formula & system & method & deformation energy of the substrate [eV] & E$_{def}$(adsorbate) [eV] & interaction energy between the distorted adsorbate and distorted surface [eV] & change in nonlocal dispersion energy on adsorption [eV] & ΔZPE_ads [eV] & maximum adsorbate vibrational wavenumber (harmonic approximation) [1/cm] \\
\hline
HF adsorbed on α-quartz SiO2(10-10) with 7.6 vicinal silanols per nm² & coverage 0.76 per nm², intact & r²SCAN+rVV10 & 0.19 & 0.08 & -0.93 & -0.07 & 0.08 & 3003 \\